r2SCAN meta-GGA predicts that the (10-10) surface of TaCr2 in P63/mmc (8.4 Å film) (remark: doubtful) has a work function of 4.33 eV.